Computed values

Task: estimate the a device simulation on DFT inputs result for MgZn₂O₃ in R3m, rhombohedral (thickness: 300, lifetime: 1).
Answer: Rλ(222 nm) 157 mA/W, base-10 logarithm of the current density (nA/cm²) under solar irradiation -6, external quantum efficiency η_ext under 222 nm illumination 87 % and long-wavelength half-maximum point of the spectral response 268 nm